[DFT-PBEsol] Ba₃PbSn₂O₉ [P3̄m1, no. 164]: lowest optical phonon at the zone centre (negative if imaginary) = -64.80 cm⁻¹
[SevenNet-l3i5 (machine-learned potential)] Fe₂Co₃Sn [P3̄m1, no. 164]: lowest optical phonon at the zone centre (negative if imaginary) = 95.99 cm⁻¹
[DFT-HSE06] Zr₄NiCo [I422, no. 97]: lowest optical phonon at the zone centre (negative if imaginary) = 87.20 cm⁻¹
[DFT-r2SCAN] VCo₃Al₂ [P4/mmm, no. 123], uniaxial strain ∥ [001]: -2.4%: lowest optical phonon at the zone centre (negative if imaginary) = 151.3 cm⁻¹
[DFT-r2SCAN] TaTe₄ [P4/mcc, no. 124]: lowest optical phonon at the zone centre (negative if imaginary) = 47.36 cm⁻¹
[SevenNet-0 (machine-learned potential)] CdIn4P4Se [R3m], +1.2% shear strain between [1-100] and [11-20]: lowest optical phonon at the zone centre (negative if imaginary) = 29.61 cm⁻¹
[DFT-PBEsol] HfV2PtS8 [C2/m], on the lattice of HfSn2PtS8: lowest optical phonon at the zone centre (negative if imaginary) = -212.9 cm⁻¹
[DFT-PBEsol] LiNa₂BiCl₆ [R3, no. 146]: lowest optical phonon at the zone centre (negative if imaginary) = 71.81 cm⁻¹, mean electronic relative permittivity = 3.330, long-wavelength refractive index (mean over directions) = 1.825, birefringence (extraordinary less ordinary index) = 0.006
[PET-OMAD-S (machine-learned potential)] Sc₂AlN₃ [C2/m, no. 12], same cell size and shape as Sc₂GaN₃: lowest optical phonon at the zone centre (negative if imaginary) = 108.4 cm⁻¹
[PET-OMat-S (machine-learned potential)] BaZrF6 [Cmme], +3% biaxial strain in the (001) plane, other dimensions held: lowest optical phonon at the zone centre (negative if imaginary) = 32.49 cm⁻¹
[PET-OMat-S (machine-learned potential)] Zn₄SSe₃ [P3m1, no. 156], under 3 GPa: lowest optical phonon at the zone centre (negative if imaginary) = 42.18 cm⁻¹
[PET-OMat-S (machine-learned potential)] CuGa₃As₂Se₂ [P4̄m2, no. 115]: lowest optical phonon at the zone centre (negative if imaginary) = 57.40 cm⁻¹